Simulation summary

[r²SCAN] ScCrC2 in P63/mmc: C-p PDOS at EF = 0.047 per eV per atom of any kind